DFT results

rVV10 run on triclinic C12H12Cl4AuN2 (space group P-1), at 2 GPa finished: density of electronic states g(E) within roughly 0.4 eV on either side of the Fermi level = 0.096 states/eV per atom
r²SCAN run on rhombohedral NbY6Se12 (space group R-3) finished: density of electronic states g(E) within roughly 0.4 eV on either side of the Fermi level = 0.492 states/eV per atom